Calculated properties

[RPBE at r2SCAN's lattice] α-quartz silica in P3₂21, trigonal, K-B pair (Kᵢ–B_Si), charge 0, C1 symmetry, local vibrational mode: the highest of 2, in a phonon gap (remark: its lab check passed, but had no case like this; the structure may be metastable in r2SCAN): harmonic wavenumber = 939 cm^-1
[PBEsol] (0001) face of beta-Si₃N₄ carrying 6.0 NH₂ sites and 6.0 NH sites per nm², band of the twist of NH2 bonded to two Si (mixed with the Mo-N stretch of N bonded to Mo and Si; one mode per cell) at the reacting site before the step N-MoCl4* + NH3 → N-MoCl3(NH2)* + HCl (earlier: MoCl5 binds at N-H and loses Cl as HCl; one surface proton had also moved), supercell cross-section 1.5 nm² (remark: such values missed their lab check in r2SCAN+rVV10): harmonic wavenumber = 1110 cm^-1
[r2SCAN+rVV10] otherwise H-terminated Si(001)-2×1, loss peak (mostly the Si-H stretch of SiH2 bonded to two Si) in the infrared difference spectrum (after less before, reacting groups only, field normal to the surface, 20 cm-1 line width) of the step Cl* + H* → HCl(g) (with both atoms from the first of two neighbouring top atoms that aren't dimerised (SiH-Cl and SiH-H); each site atom also has an outer H), supercell cross-section 2.4 nm² (remark: the product may have lower forms): harmonic wavenumber = 2234 cm^-1
[rev-vdW-DF2] bare ruthenium (0001) substrate, band of the Mo-F stretch of F bonded to Mo (one mode per cell) at the reacting site after the step MoF6 → MoF5* + F*, supercell cross-section 1.0 nm² (remark: such values missed their lab check in r2SCAN+rVV10; the product may have lower forms): harmonic wavenumber = 659 cm^-1
[r2SCAN+rVV10] bare α-Al2O3(0001), band of the rock of CH3 bonded to Si (the highest in wavenumber of 3 such; 3 modes per cell) at the reacting site after the step SiMe3(NMe2) → SiMe3* + NMe2*, 1.4 nm² cell (remark: such values missed their lab check in r2SCAN+rVV10; the product may have lower forms): ω_harm (intensity-weighted mean) = 874 cm^-1, vibrational wavenumber in the harmonic approximation with hydrogen exchanged for deuterium = 738 cm^-1
[HSE06 at r2SCAN's lattice] wurtzite GaN in P63mc, B on Ga's site next to Mg on Ga's site, charge -1, C1 symmetry, local vibrational mode: the 2nd highest of 8 (remark: may lie within the host's longitudinal optical band): harmonic wavenumber = 773 cm^-1
[r²SCAN] m-hafnia, Sn-C pair (Sn_Hf–C_O), charge +4, at a 3-fold site of O, C1 symmetry, local vibrational mode: the 2nd highest of 3 (remark: its lab check passed, but had no case like this): harmonic wavenumber = 1366 cm^-1, harmonic wavenumber ν̃ with the defect's carbon-12 atom replaced by carbon-13 = 1328 cm^-1
[r2SCAN+rVV10] bare AlN(10-10), band of the antisymmetric C-H stretch of CH3 bonded to Al and Si (one mode per cell) at the reacting site after the step SiMe3(NMe2) → SiMe3* + NMe2*, supercell cross-section 0.9 nm² (remark: the product may have lower forms): harmonic wavenumber = 3001 cm^-1, anharmonic frequency (Morse estimate) = 2870 cm^-1, vibrational wavenumber in the harmonic approximation with hydrogen exchanged for deuterium = 2219 cm^-1